Simulation summary

At the rev-vdW-DF2 level, a nanosheet of TaS₂ (bilayer, 0° twist, S atop S) shows a work function φ of 6.15 eV. At the DFT-LDA level, a nanosheet of SnSeTe (2L, θ = 180°, Te atop Sn) (remark: doubtful) shows a work function φ of 5.59 eV. According to LDA+SOC, a nanosheet of ZrSeTe (bilayer, 0° twist, Se atop Se) (remark: doubtful) has a work function φ of 5.15 eV. According to DFT-LDA, a nanosheet of B₂S₂Te (2L, θ = 180°, S atop B) has a work function φ of 3.80 eV.